First-principles data

monoclinic Sn2GeSiO8 (space group No. 10), neutral point defect V_Sn, 48 atoms/cell | r2SCAN | maximum spin magnetic moment on a single atom: 0.625 μB